When V6GaSb (space group Pm-3) is calculated with HSEsol+SOC, the theoretical band gap is 0.00 eV.
We ran HSE06+BSE on wurtzite zinc monosulfide (space group #186) (sheared by +4.5% between the [0001] and [11-20] axes) and found that its refractive index at 589 nm with excitons is 2.589. Experiment gives unstrained ZnS (sphalerite, F-43m) a refractive index of 2.35 (at 589 nm).
We ran HSE06 hybrid DFT on Cu2CoSiSe4 (space group Fmm2) (remark: doubtful: it includes the strain energy of another functional's geometry) and found that its formation energy is -0.49 eV per atom.
When NaScSSe (space group P3m1) is calculated with WC, the mean electron effective mass is 1.19 electron masses.
When bismuth indium sulfide (BiInS3) (space group #11) (-1.6% isotropic strain within the (010) plane) is calculated with PET-OMat-S (machine-learned potential), the volume is 25.9 Å³ per atom.
We ran r2SCAN meta-GGA on LaHf2Ni intermetallic (space group #123) (remark: without LO-TO splitting) and found that its highest zone-center phonon frequency is 142 cm⁻¹.
We ran LC-ωPBE on yttrium scandium aluminum nitride (YScAlN3) (space group #156) and found that its theoretical smallest direct gap is 7.706 eV.
When lithium mercury selenide (Li2HgSe) (space group #225) is calculated with vdW-DF, the bulk modulus is 46 GPa.
When Au2Cu3In (space group P-62m) is calculated with PET-MAD-S 1.6 (machine-learned potential), the elastic constant C44 is 42.17 GPa, the Poisson's ratio (Hill average) is 0.384, the longitudinal speed of sound in a polycrystal is 3.554 km/s, the transverse speed of sound in a polycrystal is 1.542 km/s and the elastic Debye temperature is 208.6 K.
When Ge2SnS2Se (space group #156) is calculated with PET-OMat-S (machine-learned potential), the lowest optical phonon at the zone centre (negative if imaginary) is 48.54 cm⁻¹.
We ran DFT (PBEsol) on yttrium zirconium tin carbide (YZrSnC) (space group #164) and found that its formation energy is -0.73 eV per atom.
When LaNi3Cu2 intermetallic (space group #191) is calculated with r2SCAN meta-GGA, the lattice constant a is 5.045 Å, the lattice constant c is 3.931 Å, the density is 8.470 g/cm³, the mean distance to the nearest neighbour is 2.524 Å and the mean distance from La to its 18 nearest neighbours is 3.103 Å.
When Li2InGaSe2Te2 (space group #5) is calculated with r2SCAN meta-GGA (remark: without LO-TO splitting), the highest zone-center phonon frequency is 330 cm⁻¹.
We ran r2SCAN meta-GGA on platinum zinc fluoride (PtZnF6) (space group #148) and found that its lowest optical phonon at the zone centre (negative if imaginary) is 143.1 cm⁻¹, its mean electronic relative permittivity is 3.021, its long-wavelength refractive index (mean over directions) is 1.738 and its birefringence (extraordinary less ordinary index) is 0.043.
We ran r2SCAN meta-GGA on RbLi2InBr4Cl2 (space group #2) and found that its mean electron effective mass is 0.80 electron masses.
We ran EAM (force field) on Ta5W intermetallic (space group #164) and found that its volume is 17.6 Å³ per atom.
When AlBP2 (space group #156) is calculated with DFT (PBEsol), the volume is 15.8 Å³ per atom.
When SiGe4C (space group P3m1) is calculated with GFN1-xTB (tight binding), the lowest optical phonon at the zone centre (negative if imaginary) is 47.82 cm⁻¹.
We ran r2SCAN meta-GGA on InGa2Al3P6 (space group P-4m2) (at 1.5 GPa) and found that its volume is 20.8 Å³ per atom.
When Ag2GeSiS4 (space group #42) is calculated with SevenNet-l3i5 (machine-learned potential), the volume is 22.3 Å³ per atom.
We ran r2SCAN meta-GGA on strontium hafnium vanadium oxide (SrHfV2O8) (space group #12) (+1.5% uniaxial deformation along [001]) and found that its lowest optical phonon at the zone centre (negative if imaginary) is 29.29 cm⁻¹, its mean electronic relative permittivity is 3.586 and its long-wavelength refractive index (mean over directions) is 1.894.
We ran CAM-B3LYP on silver copper aluminum telluride (AgCuAl2Te4) (space group #82) and found that its theoretical band gap is 4.55 eV.
We ran r2SCAN+D3(BJ) on potassium tin sulfide (KSnS3) (space group #2) and found that its formation energy is -0.90 eV per atom.
We ran r2SCAN+D3(BJ) on barium aluminum silver germanide (BaAlAgGe2) (space group #119) and found that its formation energy is -0.39 eV per atom.
When ZrMoN (space group P4/nmm) (at 4 GPa) is calculated with HSE06 hybrid DFT, the theoretical band gap is 0.00 eV.
When Y4AsP2Se (space group #10) is calculated with DFT (PBEsol), the volume is 22.7 Å³ per atom.
We ran DFT (PBEsol) on Sc3CdGa2 intermetallic (space group #123) and found that its volume is 19.1 Å³ per atom.
When strontium cadmium oxide (Sr2CdO3) (space group #44) (ε_biax = +2.4% in the (001) plane, all other strains zero) is calculated with SevenNet-l3i5 (machine-learned potential), the lowest optical phonon at the zone centre (negative if imaginary) is 88.16 cm⁻¹.
When AgCuCdSiSe4 (space group #82) (+3.6% uniaxial deformation along [110]) is calculated with r2SCAN meta-GGA, the theoretical band gap is 0.51 eV.
When Si3CSn2 (space group #44) is calculated with HSE06 hybrid DFT, the volume is 20.5 Å³ per atom.
We ran HSE06 hybrid DFT on CaIn2S3O (space group #8) and found that its volume is 21.2 Å³ per atom.
We ran DFT (PBEsol) on Ga4BAs3Sb2 (space group #8) and found that its lowest optical phonon at the zone centre (negative if imaginary) is 51.97 cm⁻¹.